| compound | symmetry | case | theory | remark | step formation energy per period [meV] | step formation energy per length [meV/Å] |
|---|---|---|---|---|---|---|
| W | Im-3m | step along [01-1] (that of faces tilted towards (111)) on the (211) surface, unreconstructed, one layer high, from the vicinal (322) surface with terraces 9.1 Å wide | LDA on rescaled PBEsol geometries | the same calculation in r2SCAN+rVV10 missed its lab check; not converged with the slab's thickness or the k-mesh; depends on the convention for the terraces' area, here their perpendicular projection | 435 | 97.9 |